[GGA-PBEsol] TaMnB4 (P6/mmm), Cr substituting for Mn, 1 in 8: substitution energy E_sub = -0.18 eV